Computed values

With HSE, we obtain for an O atom in an interstitial position near the boundary between monoclinic HfO₂(001) and amorphous SiO₂ (at a depth of 0.1 Å from interface 1 in m-HfO₂, coordination 1 O at q = +2, 2 Si at q = -2) (remark: one site in one model; shallow levels aren't counted; includes a wider rearrangement of the stack; the defect moves or rebonds away from this site; its depth differs with its charge) a stable charge state with the Fermi level at the VBM of monoclinic HfO₂ of 2 e and a thermodynamically stable charge q with E_F at E_C of monoclinic HfO₂ of -2 e.